CsAlTe2 (No. 15) by PET-OMAD-S (machine-learned potential) => shear modulus (Hill average) 4.71 GPa, Young's modulus (Hill average) 12.35 GPa, Poisson's ratio (Hill average) 0.312, longitudinal speed of sound in a polycrystal 1.986 km/s, transverse speed of sound in a polycrystal 1.038 km/s, elastic Debye temperature 101.5 K